Computed values

With RPBE//rev-vdW-DF2, we obtain for MoOI2_ads → MoI2_ads + O_ads on silicon-terminated tetragonal MoSi2(112) an Ea from the adsorbed reactant of 0.31 eV. With rev-vdW-DF2//r2SCAN+rVV10, we obtain for the etch step *TiCl + *Cl → TiCl2(g) (the Ti is an adatom, and takes Cl from the terrace) on Ti(0001) with 0.8 Cl per nm² on its terrace (1.19 nm² cell) (remark: not checked against measurements; its electronic state is in doubt; r2SCAN+rVV10's magnetism here may be an artefact; the saddle may be that of another motion) a forward activation energy of 0.14 eV and a reverse activation barrier relative to the adsorbed products of 0.00 eV. Calculations on the reaction Hhfac → hfac* + H* (by O-H scission; Hhfac = hexafluoroacetylacetone (enol)) on OH-terminated amorphous HfO2 (6.7 OH nm⁻²) (1.19 nm² supercell) with r2SCAN+rVV10 (remark: one patch of a glass that a learned potential made) yield a bond distance of the new H-O bond in the final state of 0.99 Å and a bond distance of the new O-Hf bond in the final state of 2.30 Å. Calculations on the gas-phase reaction AlCl(NMe2)2 → AlCl(NMe2) + NMe2 with a collision-limit estimate on PBE0-D3(BJ) (remark: not checked against measurements) yield an upper limit of log10 k∞ (k∞ in s⁻¹) at 200 °C of -19.5, an upper limit of log10 k∞ (k∞ in s⁻¹) at 300 °C of -12.7 and an upper limit of log10 k∞ (k∞ in s⁻¹) at 400 °C of -7.9. Calculations on C on O's site in wurtzite ZnO (P63mc) (charge +1, spin 3/2, about C3v symmetry, nucleus: O with 4 Zn at 1.93 to 2.00 Å, 3.22 Å from the atom with the most spin, mean of 9 alike) with PBEsol on HSE06 geometries (remark: this charge is never the stable one) yield a ¹⁷O isotropic hyperfine coupling constant of -2.92 MHz, an anisotropic ¹⁷O hyperfine coupling constant b (A∥ = a + 2b) of -2.99 MHz, a ¹⁷O CQ of -0.61 MHz and a ∫(ρ↑ − ρ↓) dV over the atom's Voronoi cell of 0.051 electrons. With r2SCAN with HSE06 band edges, we obtain for an I-on-As substitution in zincblende GaAs (atoms exchanged with reservoirs of the pure elements) (remark: not converged with the cell's size; not checked against measurements) a defect formation energy with EF halfway between the VBM and CBM of 1.82 eV and a preferred defect charge q with the electron chemical potential at mid-gap of 2 e. With DFT (r2SCAN), we obtain for In_Si at a Lomer edge dislocation in Si (Fd-3m) (Burgers vector 1/2⟨110⟩, line along ⟨110⟩, glide plane (001), core structure: 5/7 ring, one defect per 15.4 Å of line) (remark: the crystal between the cell's cores is strongly sheared) a shortest interatomic distance from In in the bulk crystal (charge state -1) of 2.51 Å and a Lowdin charge of In, bulk defect in charge state -1 of -0.07 e. Calculations on a coherent epitaxial Pd film on Pt(100) with r2SCAN+rVV10 (remark: this method missed its lab check on wetting; the program warned about an electronic state) yield an energy per atom to bury the first monolayer beneath the top substrate layer of 0.12 eV.